Computed values

bare TiSi2(001) in the C54 phase, tricarbonyl(trimethylenemethane)ruthenium adsorbed on a full inhibitor layer of aniline (bound by aniline → C6H6N* + H*; 4.5 per nm²), less one molecule per cell,, 1.57 nm² supercell
functional: transition-state theory on r2SCAN+rVV10
remark: not checked against measurements; the slab has a lower form; with estimated vibrations
activation energy for molecular desorption from the Arrhenius equation at 250 °C: 0.52 eV
log₁₀ of the Arrhenius prefactor for desorption of the intact molecule, in s⁻¹, at 250 °C: 17.6
lg(k_des/s⁻¹), molecular desorption, T = 150 °C: 11.3
lg(k_des/s⁻¹), molecular desorption, T = 250 °C: 12.5

gas-phase reaction AlMe2(hmds) → AlMe2 + hmds, hmds: bis(trimethylsilyl)amido
functional: a collision-limit estimate on ωB97M(2)//PBE0-D3(BJ)
remark: not checked against measurements
maximum possible log10 k∞ at 200 °C, k∞ in s⁻¹: -32.3
maximum possible log10 k∞ at 300 °C, k∞ in s⁻¹: -23.1
maximum possible log10 k∞ at 400 °C, k∞ in s⁻¹: -16.7

M-phase (P21/c) HfO2 (011) film with 8 layers of metal ions and vacuum on both sides, each surface carrying 3 added H2O per 37 Å²
functional: one-shot HSE06 on r2SCAN+rVV10 orbitals and geometries
remark: the same calculation in r2SCAN+rVV10 missed its lab check
surface energy σ (mean of both faces, relative to the crystal and free H2O at 0 K): -0.14 J m⁻²
total-energy change on adsorption per H2O added to the pristine slab (negative if stabilizing): -1.356 eV

the reaction MoH2* → MoH* + H* on Mo(110)
functional: harmonic transition-state theory on optB88-vdW//rev-vdW-DF2
remark: the same calculation in rev-vdW-DF2 missed its lab check on barriers
log10 of the forward rate constant in s⁻¹ at 200 °C: 10.6
log10 of the forward rate constant in s⁻¹ at 300 °C: 11.1
log10 of the forward rate constant in s⁻¹ at 400 °C: 11.5
log10 of the site-normalized backward rate constant in s⁻¹ at unit coverages, 300 °C: 11.5